First-principles data

According to r2SCAN meta-GGA, Ag5SbO4 (C2/m, No. 12) has a width of the photon-energy range with hyperbolic dispersion of 0.66 eV and an avg. Im ε_inter for λ from 800 to 2500 nm of 5.0. According to r2SCAN shifted to the HSE06 gap, NaCuO2 (C2/m) has a computed blueshift of the absorption onset from the bandgap of 0.43 eV, an absorption threshold for vertical transitions at α = 10 μm⁻¹ of 3.88 eV, a direct contribution to the absorption coefficient at 589 nm of 0.00 per μm and an ideal solar cell efficiency for a 0.5 μm thick absorber with direct absorption only of 4.2 %. At the r2SCAN meta-GGA level, Rb3Ca2PuO6 (C2/m, No. 12) shows a hole effective mass along the b axis of 8.3 m_e, a hole effective mass at 10 degrees from the direction perpendicular to the bc plane of 17 m_e and a hole eff. mass (10° from c) of 43 m_e. According to r2SCAN meta-GGA, LaRh2Sn (Pmmn, No. 59) has an unscreened intraband plasma energy of 3.42 eV, an unscreened plasma energy (minimum over polarisation directions) of 1.38 eV, a lowest-energy plasmon of 11.68 eV, a −ε1/ε2 at 633 nm of 0.12, a solar absorptance of an opaque sample of 42 % and a visible light transmittance of a 10 nm film of 26 %.